Computed values

Compound, Symmetry, Case, Method, Remark, Density of states within about 0.4 eV of the Fermi energy [states/eV per atom], Near-EF spin polarization [%], Total spin magnetic moment of the cell [μ_B], Largest on-site spin moment [μ_B]
monoclinic intermetallic UFe8Al4, C2/m, "Si replacing Al, 1-in-8 replacement", PBEsol, doubtful, 1.093, -18.91, 21.02, 1.729